* Rb2Sc2Bi2Se (I4/mmm): GGA-PBEsol mean atomic volume 33.8 Å³ per atom